Calculated properties

Crystal; Symmetry; Method; r2SCAN electronic dielectric constant
Bi1 O4 Sc1; #13; r2SCAN; 5.40
Al1 In4 Li1 S5 Se3; #160; r2SCAN; 6.55